Calculated properties

According to r²SCAN, Sc3Hf9Al22Ga2 (P1) (far pair) (remark: doubtful: the reference from which the result counts may be unsound) has an interaction energy of the pair (negative for attraction) of -0.084 eV.
At the HLE17 level, K2Mg2AsSb (P4mm) (remark: doubtful) shows a hole mass (harmonic mean over directions) of 0.720 m_e.